First-principles data

Within RPBE//r2SCAN+rVV10, the reaction O-Ru(C5H5)* + O3 → O-Ru(C5H5O3)* (oxidant's insertion; following O-H* + RuCp2 → O-Ru(C5H5)* + CpH; the grafted Ru is bonded to one O and one OH of the surface) on silanol-terminated SiO$_{2}$(101) in the α-cristobalite structure, α$_{OH}$ = 4.9 OH/nm² (single silanols only) (cell cross-section 1.63 nm² parallel to the surface) (remark: not checked against measurements; a barrierless path may exist; a spin crossing wasn't calculated; its electronic state is in doubt; one determinant describes ozone poorly; the surface has already gained unpaired spins) is found to have an activation barrier (largest rise from a minimum to a saddle) of 0.86 eV.

Within HSE06-D3(BJ)//r2SCAN+rVV10, the reaction CH3* + H* → CH4(g) (recombinative desorption) at the two atoms of one dimer (Ge-CH3 and Ge-H) on otherwise Cl-covered Ge(001)-2×1 (2.56 nm² cell) (remark: r2SCAN+rVV10 missed its lab check on barriers) is found to have an activation barrier (from the start of the path) of 2.41 eV and a reverse barrier (from the adsorbed products) of 1.53 eV.

Within RPBE//r2SCAN+rVV10, the reaction SbCl3(g) → SbCl2* + Cl* (dissociative adsorption; SbCl2 goes to the Si rest atom and Cl to the Si adatom) at an adatom and the nearest rest atom (bare Si and bare Si) on clean Si(111)-(2×2) with adatoms (cell cross-section 1.54 nm² parallel to the surface) (remark: r2SCAN+rVV10 missed its lab check on barriers) is found to have an activation barrier (from the adsorbed state) of 0.04 eV, a transition-state energy (relative to the separated reactants) of -0.02 eV and an overall barrier (largest rise from any state to a later one) of 0.04 eV.